Computed values

Within DFT (PBE), Cd4TeS3 (P-43m) (remark: doubtful: it includes the strain energy of another functional's geometry) is found to have a mixing enthalpy with respect to F4̄3m CdTe and F4̄3m CdS of 31.40 meV atom⁻¹.